| crystal | symmetry | method | result |
|---|---|---|---|
| cubic manganese hexafluorozirconate | - | MGGAC | maximum spin magnetic moment on a single atom 4.673 μB |
| Pt5AlSn | No. 123 | PBEsol | electronic density of states near the Fermi level (within about 0.2 eV) 0.452 states/eV per atom; polycrystalline shear modulus in the Voigt-Reuss-Hill approximation 78.63 GPa; VRH Young's modulus 209.0 GPa; single-crystal elastic constant C11 276.0 GPa; single-crystal elastic constant C12 177.0 GPa; single-crystal elastic constant C13 161.7 GPa |
| Ga3Al3P4As2 | No. 156 | r2SCAN | E_form -0.59 eV/atom |
| Li2BeSi | No. 216 | RPA@r²SCAN | E_form -0.18 eV/atom |